First-principles data

Zr$_2$VW$_3$ (space group Cmmm)
functional: LDA
density of states within about 0.2 eV of the Fermi level: 1.036 states/eV per atom

MnFe2 (space group Cmme), +1.6% biaxial strain in the (100) plane
functional: PBEsol
volume: 10.9 Å³/atom

Pb$_2$SSe (space group R$\bar{3}$m)
functional: PBE
elastic constant C33: 74.15 GPa
elastic constant C44: 41.26 GPa
Poisson's ratio (Hill average): 0.259
longitudinal speed of sound in a polycrystal: 3.386 km/s
transverse speed of sound in a polycrystal: 1.931 km/s
elastic Debye temperature: 209.1 K

Ti$_2$TaHfSi$_4$ (space group Pmmm), biaxially strained by +2% in the (001) plane
functional: PBE
density of states within about 0.2 eV of the Fermi level: 0.570 states/eV per atom
energy relative to the unstrained cell: 5.462 meV/atom
mean in-plane stress, positive in tension: 2.877 GPa

Ti$_5$C$_2$N$_3$ (space group I4/mmm), biaxially strained by +1% in the (110) plane
functional: PET-MAD-S 1.6 (machine-learned potential)
volume: 10.0 Å³/atom

Na$_2$MnSnO$_4$ (space group Pmn2$_1$)
functional: PBE+U
largest spin moment on one atom: 4.570 μB

Co2SnSi (space group Imm2), -3% biaxial strain in the (100) plane
functional: r2SCAN
density of states within about 0.4 eV of the Fermi level: 0.523 states/eV per atom

LaAg$_2$ (space group P6/mmm)
functional: PBE
density of states within about 0.2 eV of the Fermi level: 0.880 states/eV per atom

2H-WS$_2$ (space group P6$_3$/mmc)
functional: rev-vdW-DF2
shear modulus (Hill average): 43.50 GPa
Young's modulus (Hill average): 105.0 GPa
elastic constant C11: 243.6 GPa
elastic constant C12: 53.85 GPa
elastic constant C13: 10.77 GPa
lab value: WS2 (P63/mmc): Young's modulus = 302.4 GPa (monolayer)

NaMoS3 (space group Pm-3m)
functional: PBEsol
density of states within about 0.2 eV of the Fermi level: 0.549 states/eV per atom

h-BN, under uniaxial strain of -1.6% in the [11$\bar{2}$0] direction
functional: LDA
energy relative to the unstrained cell: 6.344 meV/atom
uniaxial stress, positive in tension: -14.40 GPa

2H-CuGaO2 (space group P63/mmc), -1% biaxial strain in the (0001) plane
functional: HSE06+D3(BJ)
calculated band gap: 2.27 eV
lab value: unstrained CuGaO2 (phase not stated): optical gap = 3.6 eV (direct absorption edge, at F and L points)

B2 ScCu
functional: optB88-vdW
elastic constant C44: 48.20 GPa
Poisson's ratio (Hill average): 0.313
longitudinal speed of sound in a polycrystal: 5.231 km/s
transverse speed of sound in a polycrystal: 2.727 km/s
elastic Debye temperature: 353.2 K

HfNbCN (space group P2/m)
functional: r2SCAN
density: 10.75 g/cm³
mean distance to the nearest neighbour: 2.244 Å

WSe$_2$, 2D sheet
functional: AM05
electron affinity: 3.45 eV

HfTaC$_2$ (space group R$\bar{3}$m)
functional: r2SCAN
density of states within about 0.2 eV of the Fermi level: 0.261 states/eV per atom
mean Fermi velocity: 7.979 10⁵ m/s

Ta$_3$W$_2$C$_5$ (space group I4/mmm), +1.6% biaxial (001) strain at constant perpendicular cell length
functional: PET-OMAD-S (machine-learned potential)
energy relative to the unstrained cell: 13.21 meV/atom
mean in-plane stress, positive in tension: 11.86 GPa

Fe3CoPt3Ni5 (space group Pmmm)
functional: PBE
net magnetic moment: 1.25 μB/atom

NbMoN$_2$ (space group P3m1)
functional: r2SCAN
density of states within about 0.2 eV of the Fermi level: 0.312 states/eV per atom

Na3Sb (space group Pmm2), +0.8% uniaxial strain along [010]
functional: SevenNet-l3i5 (machine-learned potential)
energy relative to the unstrained cell: 0.178 meV/atom
uniaxial stress, positive in tension: 0.257 GPa

Li$_2$NbBiO$_6$ (space group R$\bar{3}$)
functional: PBEsol
volume: 11.2 Å³/atom

MgZn$_5$O$_6$ (space group Cm)
functional: rigid-ion Morse (force field)
remark: without LO-TO splitting
highest zone-center phonon frequency: 678 cm-1

SiGe (space group R$\bar{3}$m), biaxially strained by -1% in the (0001) plane
functional: PBE0@PBE
calculated band gap: 1.47 eV
lab value: Si0.5Ge0.5 (alloy, amorphous): optical gap = 1.45 eV (film, hydrogenated a-Si,Ge:H, about 50 at.% Ge, glow discharge, Tauc plot)

Al$_3$PAsSb (space group P3m1)
functional: r2SCAN
shear modulus (Hill average): 41.52 GPa
Young's modulus (Hill average): 104.2 GPa
elastic constant C11: 132.4 GPa
elastic constant C12: 42.00 GPa
elastic constant C13: 35.79 GPa